Calculated properties

SeSn (No. 11) (uniaxial ε_[100] = -3%, ε⊥ = 0) was studied in rVV10, where its mean distance to the closest neighbouring atom equals 2.790 Å, its minimum distance from Sn to its nearest neighbors equals 2.790 Å and its longest Sn bond length in the first coordination shell equals 2.952 Å.

Zr2Ti2Zn (Cmmm) (on the lattice of Zr2Ti2Ag) was studied in DFT (r2SCAN), where its mean distance to the closest neighbouring atom equals 2.948 Å and its avg. NN distance at the Zn site (12 neighbors) equals 2.946 Å.

Within DFT (r2SCAN), InPd4Sc2Zn (No. 166) (+1.5% biaxial strain in (11-20), no Poisson relaxation) is found to have a mean distance to the closest neighbouring atom of 2.748 Å, a minimum distance from Zn to its nearest neighbors of 2.726 Å and a longest Zn bond length in the first coordination shell of 2.822 Å.

Within DFT (r2SCAN), BaCu2GeSn (No. 107) (+2.4% biaxial strain in (001), no Poisson relaxation) is found to have a mean distance to the closest neighbouring atom of 2.758 Å, a minimum distance from Ba to its nearest neighbors of 3.455 Å and a longest Ba bond length in the first coordination shell of 3.948 Å.

BaLi2Nb2O7 (No. 139) (lattice fixed to that of Li2SrNb2O7) was studied in DFT (r2SCAN), where its mean distance to the closest neighbouring atom equals 2.032 Å and its avg. NN distance at the Ba site (12 neighbors) equals 2.818 Å.

Within r2SCAN+D3(BJ), C10H8BrN3O2 (No. 11) (+2% biaxial strain in (001), no Poisson relaxation) is found to have a mean distance to the closest neighbouring atom of 1.202 Å, a minimum distance from N to its nearest neighbors of 1.235 Å and a longest N bond length in the first coordination shell of 1.433 Å.

Within DFT (r2SCAN), orthorhombic BCr (+3% shear deformation between [001] and [010]) is found to have a mean distance to the closest neighbouring atom of 1.945 Å, a minimum distance from B to its nearest neighbors of 1.754 Å and a longest B bond length in the first coordination shell of 1.787 Å.

Within DFT-PBEsol, CoMo4Nb (No. 216) (remark: not the ground state) is found to have a mean distance to the closest neighbouring atom of 2.708 Å, a lattice parameter a of 7.249 Å and an avg. NN distance at the Mo site (6 neighbors) of 2.563 Å.

Sc2GeSe (Cmcm) (on the lattice of Sc2SiSe) was studied in DFT (r2SCAN), where its mean distance to the closest neighbouring atom equals 2.692 Å and its avg. NN distance at the Ge site (9 neighbors) equals 2.777 Å.

Within DFT-PBEsol, B6LaPt12 (No. 166) (lattice fixed to that of LaCo12B6) is found to have a mean distance to the closest neighbouring atom of 2.099 Å and an average distance from the Pt site to the atoms in its nearest-neighbour shell of 2.076 Å.

Within hybrid DFT (HSE06), a two-dimensional structure of ordered W0.5Mo0.5S1.5Se0.5 (+2% in-plane uniaxial strain perpendicular to the shortest lattice vector, other dimensions fixed) is found to have a mean distance to the closest neighbouring atom of 2.416 Å, a thickness between the outermost atoms of 3.234 Å, a minimum distance from W to its nearest neighbors of 2.397 Å and a longest W bond length in the first coordination shell of 2.531 Å.

CoHf2 (No. 140) (lattice fixed to that of Ta2Co) was studied in DFT (r2SCAN), where its mean distance to the closest neighbouring atom equals 2.553 Å and its avg. NN distance at the Hf site (15 neighbors) equals 2.971 Å.

BrSbTe (No. 156) (lattice fixed to that of SbSeBr) was studied in HSE06+D3, where its mean distance to the closest neighbouring atom equals 2.935 Å and its avg. NN distance at the Te site (3 neighbors) equals 2.902 Å.

ordered LaScHf0.5Zr0.5Pt2 (No. 21) (+6.75% shear deformation between [100] and [001]) was studied in DFT (r2SCAN), where its mean distance to the closest neighbouring atom equals 2.808 Å, its minimum distance from Pt to its nearest neighbors equals 2.636 Å and its longest Pt bond length in the first coordination shell equals 2.757 Å.

Within r2SCAN+D3(BJ), C26H10N4Se4 (No. 2) (lattice fixed to that of C26H10N4S4) is found to have a mean distance to the closest neighbouring atom of 1.252 Å and an avg. NN distance at the Se site (2 neighbors) of 1.875 Å.

Ga2GeO6Zn (No. 187) (lattice fixed to that of ZnIn2GeO6) was studied in DFT (r2SCAN), where its mean distance to the closest neighbouring atom equals 1.948 Å and its avg. NN distance at the Ga site (6 neighbors) equals 2.186 Å.

Within DFT (r2SCAN), Sr2N2S (C2/c) (on the lattice of Ca2N2S) is found to have a mean distance to the closest neighbouring atom of 2.024 Å and an avg. NN distance at the Sr site (7 neighbors) of 2.705 Å.

Within hybrid DFT (HSE06), Ag2BiO6P (No. 12) (lattice fixed to that of Ag2VPO6) is found to have a mean distance to the closest neighbouring atom of 1.823 Å and an avg. NN distance at the Bi site (2 neighbors) of 2.013 Å.

GeNa2SSe2 (No. 36) (lattice fixed to that of Ag2GeSSe2) was studied in DFT (r2SCAN), where its mean distance to the closest neighbouring atom equals 2.372 Å and its avg. NN distance at the Na site (4 neighbors) equals 2.669 Å.

Ge3Ni2RhSc3 (No. 38) (+2.25% shear deformation between [001] and [010]) was studied in DFT (r2SCAN), where its mean distance to the closest neighbouring atom equals 2.563 Å, its minimum distance from Sc to its nearest neighbors equals 2.714 Å and its longest Sc bond length in the first coordination shell equals 3.416 Å.

Within DFT (r2SCAN), Pd3Pt2Si4 (No. 156) (lattice fixed to that of Pt2Ni3Si4) is found to have a mean distance to the closest neighbouring atom of 2.324 Å and an average distance from the Pd site to the atoms in its nearest-neighbour shell of 2.424 Å.

Within DFT-PBEsol, Bi2PrZn3 (No. 164) (+3.6% biaxial strain in (0001), no Poisson relaxation) is found to have a mean distance to the closest neighbouring atom of 3.031 Å, a minimum distance from Zn to its nearest neighbors of 2.939 Å and a longest Zn bond length in the first coordination shell of 3.490 Å.

Within DFT (r2SCAN), a sheet of BiOBr (on the lattice of BiOCl) is found to have a mean distance to the closest neighbouring atom of 2.604 Å, a thickness between the outermost atoms of 5.794 Å and an avg. NN distance at the Br site (8 neighbors) of 3.332 Å.

AgCuO2 (No. 14) (+3.6% shear deformation between [100] and [010]) was studied in DFT (r2SCAN), where its mean distance to the closest neighbouring atom equals 1.932 Å, its minimum distance from Cu to its nearest neighbors equals 1.855 Å and its longest Cu bond length in the first coordination shell equals 1.877 Å.

As2La2O2TiZn (No. 115) (lattice fixed to that of La2TiZnSb2O2) was studied in DFT (r2SCAN), where its mean distance to the closest neighbouring atom equals 2.519 Å and its avg. NN distance at the As site (4 neighbors) equals 2.614 Å.

HfLiPd2 (No. 225) (lattice fixed to that of MgHfPd2) was studied in DFT (r2SCAN), where its mean distance to the closest neighbouring atom equals 2.805 Å and its avg. NN distance at the Li site (8 neighbors) equals 2.805 Å.

CGa2S (No. 122) (lattice fixed to that of Al2CS) was studied in DFT (r2SCAN), where its mean distance to the closest neighbouring atom equals 2.060 Å and its avg. NN distance at the Ga site (2 neighbors) equals 1.955 Å.

SnTe (No. 62) (uniaxial ε_[010] = +1%, ε⊥ = 0) was studied in r2SCAN+rVV10, where its mean distance to the closest neighbouring atom equals 2.949 Å, its minimum distance from Te to its nearest neighbors equals 2.949 Å and its longest Te bond length in the first coordination shell equals 2.997 Å.

CsKNaAs (P-3m1) (on the lattice of CsKNaP) was studied in DFT-PBEsol, where its mean distance to the closest neighbouring atom equals 3.249 Å and its avg. NN distance at the As site (3 neighbors) equals 2.995 Å.

AgCu2GaS4 (No. 31) (lattice fixed to that of AgCd2GaS4) was studied in DFT (r2SCAN), where its mean distance to the closest neighbouring atom equals 2.426 Å and its avg. NN distance at the Cu site (4 neighbors) equals 2.430 Å.

Within rev-vdW-DF2, Br6Li2Ti (No. 162) (lattice fixed to that of Li2HfBr6) is found to have a mean distance to the closest neighbouring atom of 2.576 Å and an avg. NN distance at the Ti site (6 neighbors) of 2.534 Å.

Co2CrSn (No. 225) (lattice fixed to that of CrRh2Sn) was studied in DFT-PBEsol, where its mean distance to the closest neighbouring atom equals 2.688 Å and its avg. NN distance at the Co site (8 neighbors) equals 2.688 Å.